First-principles data

With MACE-MPA-0 (machine-learned potential), we obtain for La2Rh3Al (space group R-3m) a lowest zone-centre optic mode frequency (negative when imaginary) of 71.15 cm-1.
With HSE06, we obtain for PuRh3 (space group Pm-3m) (remark: without LO-TO splitting) an ω_max(Γ) of 200 cm-1.
With PBEsol, we obtain for tetragonal LaOs2Zn2C (space group P4/mmm, #123) an elastic stiffness coefficient c33 of 253.4 GPa, an elastic stiffness coefficient c44 of 83.27 GPa, a Poisson's ratio (Hill) of 0.262, a speed of sound (longitudinal, polycrystalline) of 5.213 km/s, a transverse acoustic velocity vT in polycrystalline form of 2.960 km/s and a Debye temperature (elastic) of 392.2 K.
Calculations on Co5Hg (space group Cmmm) with r2SCAN yield a formation energy per atom of 0.23 eV per atom.
With PBEsol+D3, we obtain for K5AgO2Se (space group P4/mmm) (-1% uniaxial strain along [001]) (remark: doubtful) a reciprocal of the direction-averaged inverse hole effective mass of 2.094 m0.
With PBEsol, we obtain for tetragonal MnFe2Pt2Ni5 (space group P4/mmm, #123) (ε_[100] = +1%, uniaxial) a lattice parameter c of 17.43 Å, a ρ of 11.86 g/cm³, a ⟨dNN⟩ of 2.505 Å, a shortest Fe–neighbor distance in the first coordination shell of 2.470 Å, a distance from Fe to its farthest first-shell neighbor of 2.625 Å and an average lateral strain of -0.305 %.
With PET-OMat-S (machine-learned potential), we obtain for hexagonal TiPt7 (space group P-6m2, #187) a lowest zone-centre optic mode frequency (negative when imaginary) of 49.15 cm-1.
Calculations on trigonal PbGeSO6 (space group P312, #149) with PBEsol yield a lowest zone-centre optic mode frequency (negative when imaginary) of 82.97 cm-1, a direction-averaged optical dielectric constant of 4.423, a static refractive index n(0) averaged over directions of 2.103 and a birefringence (ne − no) of 0.036.
With M08-SO, we obtain for monoclinic InPS (space group C2/m, #12) a theoretical direct band gap of 4.111 eV.
With r2SCAN, we obtain for ThCr2Si2-type BaRh2As2 (space group I4/mmm, #139) (ε_[001] = -1%, uniaxial) an average lateral strain of 0.296 %.
With r2SCAN, we obtain for monoclinic Ti2Ta2Nb2C3 (space group C2/m, #12) (ε_[100] = +1.5%, uniaxial) a volume per atom of 13.8 Å³/atom.
Calculations on orthorhombic TaTe3Se (space group Ama2, #40) with SevenNet-l3i5 (machine-learned potential) (remark: without LO-TO splitting) yield an ω_max(Γ) of 175 cm-1.
With MACE-MPA-0 (machine-learned potential), we obtain for tetragonal ordered NbCoSi0.5Ge0.5 (space group P-4m2, #115) (ε_[001] = -2.4%, uniaxial) an E(ε) − E(0) of 5.848 meV per atom and a tension-positive uniaxial stress of -5.048 GPa.
With PET-OMat-S (machine-learned potential), we obtain for tetragonal MgY2Ni4Sn3 (space group P-4m2, #115) a lowest zone-centre optic mode frequency (negative when imaginary) of -38.78 cm-1.
With HSE06, we obtain for monoclinic Co3Au3In2 (space group Pm, #6) a net magnetic moment μ of 0.00 μB/atom.
Calculations on monoclinic ordered Mg0.5Zn0.5O (space group C2/m, #12) (under biaxial strain of +3% in the (001) plane, other dimensions fixed) with PET-MAD-S 1.6 (machine-learned potential) yield an E(ε) − E(0) of 20.49 meV per atom and an average in-plane normal stress (+ tensile, − compressive) of 10.76 GPa.
Calculations on a sheet of Ge2SeTe with evGW0@r2SCAN yield a theoretical band-gap energy of 1.00 eV.
With PBEsol, we obtain for tetragonal HgGaSe2 (space group I4/mcm, #140) (pressure: 6 GPa) a D(E) averaged from about 0.2 eV below to about 0.2 eV above EF of 0.366 states/eV per atom.
Calculations on rhombohedral NiAgPt5 (space group R3m, #160) with PET-OMat-S (machine-learned potential) yield a volume per atom of 15.3 Å³/atom.
With rev-vdW-DF2, we obtain for CO2 phase III (pressure: 2 GPa) a reciprocal of the direction-averaged inverse hole effective mass of 2.420 m0.
Calculations on rhombohedral GeSi8C (space group R3m, #160) with r2SCAN yield a formation energy per atom of 0.20 eV per atom.
Calculations on orthorhombic ScHSSe (space group Cmc21, #36) (+1% (010) biaxial strain) with rev-vdW-DF2 yield a strong optical absorption onset E_onset at 10 μm⁻¹ of 2.038 eV, a reflectivity R(λ = 589 nm) of 30.20 %, an index of refraction at 589 nm of 3.332, an imaginary refractive index (589 nm) of 0.574, an index of refraction at 193 nm of 1.845 and an imaginary refractive index (193 nm) of 1.206.
With optPBE-vdW, we obtain for tetragonal Hf2MnAu9 (space group P4/mmm, #123) a volume per atom of 18.6 Å³/atom.
With HSE06, we obtain for cubic CrMn2Pt (space group Fm-3m, #225) a theoretical band-gap energy of 0.00 eV.